DFT results

When monoclinic Cu2Ga2Ni3 (C2/m) is calculated with r²SCAN, the imaginary part of the interband dielectric function at 3 eV is 9.2 and the imaginary part of the interband dielectric function at 5 eV is 8.8.
We ran r²SCAN on tetragonal PSY (P4/nmm) and found that its L* value is 72, its a* is 3, its b* is 28 and its CIE 1976 a,b chroma is 28.
When orthorhombic CdClCs2I3 (Immm) is calculated with r²SCAN+rVV10, the average volume per atom is 42.4 Å^3/atom.
When orthorhombic O4PbPu (Pbcm) is calculated with r²SCAN, the average volume per atom is 14.8 Å^3/atom.
We ran r²SCAN on cubic CuMgPdSi (F-43m) and found that its average Bader volume per Mg atom is 5.0 Å3, its average Bader volume per Pd atom is 19.8 Å3, its average Bader volume per Cu atom is 14.3 Å3 and its average Bader volume per Si atom is 16.1 Å3.
We ran r²SCAN on orthorhombic La2O4Pd (Cmce) and found that its energy above hull (E_hull) is 24 meV per atom, its cohesive energy (E_coh) is 6.17 eV/atom and its mass density is 7.04 g/cm3. In experiments on La2O4Pd (I4/mmm), the density is 7.177 g/cm³ (powder, X-ray).
We ran r²SCAN on orthorhombic AsCuLa2S5 (Cmc21) and found that its band gap pressure coefficient is -19.1 meV/GPa, its calculated derivative of the band gap with respect to ln V is 1.22 eV, its calculated slope of the minimum direct gap vs. ln(V/V0) is 2.29 eV and its bulk modulus of elasticity is 63.9 GPa.
We ran r²SCAN on trigonal Ga6NTi10 (P-31m) and found that its shear modulus G is 90.0 GPa, its Young's modulus of elasticity is 221 GPa, its Poisson's ratio σ is 0.23, its mass density is 5.79 g/cm3, its bulk modulus of elasticity is 133 GPa and its universal anisotropy index A^U is 0.12.
We ran r²SCAN on epsilon-Co (P4132) and found that its first-neighbor distance r(Co–Co) is 2.29 Å.
When tetragonal Ca2CoLaSr (P4/mmm) is calculated with r²SCAN, the normalized volume derivative of the magnetic moment, (V/M)(dM/dV) is 2.15 and the bulk modulus of elasticity is 22.8 GPa.
We ran r²SCAN on Rb2PaOs3O12 (C2) and found that its nearest-neighbour bond length d(Os–O) is 1.88 Å, its nearest-neighbour bond length d(Pa–O) is 2.15 Å and its nearest-neighbour bond length d(Rb–O) is 3.14 Å.
We ran r²SCAN shifted to the HSE06 gap on monoclinic Hf2LiNa3O6 (C2/m) and found that its refractive index along c* at a wavelength of 589 nm is 1.79, its index of refraction along b at a wavelength of 589 nm is 1.86 and its index of refraction along a at a wavelength of 589 nm is 1.86.